DFT results

compound & symmetry & case & theory & remark & result \\
\hline
Al4Cu & #139 & Ge substitutional on Al (next to 8 Al and 4 Cu), with 25% germanium & LDA & - & density of states N(E) averaged over approximately EF ± 0.4 eV 0.392 states/eV per atom \\
UAsTe & #129 & (100) slab, film 4.1 angstroms in thickness & LDA & - & density of states N(E) averaged over approximately EF ± 0.2 eV 2.971 states/eV per atom; electron spin polarization in an energy window around EF 99.88 %; highest spin moment of any atom 1.110 μ_B \\
ordered Ga0.4Al0.6P0.2Sb0.3As0.5 & #5 & - & TASK & doubtful & electron band mass 0.21 mₑ \\
PtPdSi & P4/nmm & In substituting for Si, 1 in 8 & r²SCAN & - & ΔE_sub 0.39 eV \\
Rh6Hf2C & #225 & - & r²SCAN & - & formation energy -0.77 eV per atom \\
NiRb2Cl5 & #107 & S substitutional on Cl (site 2 of 2), sublattice concentration 1/20 & r²SCAN & - & net spin magnetisation per cell 5 μ_B; highest spin moment of any atom 0.862 μ_B \\
RhIr4Nb5 & #123 & (101) slab, film 11.2 angstroms in thickness & optB88-vdW & doubtful: it includes the strain energy of another functional's geometry & surface energy γ 2.91 J m-2 \\
KPbP & P63mc & (11-20) surface, 8.3 Å film & r²SCAN & - & electron affinity 2.73 eV \\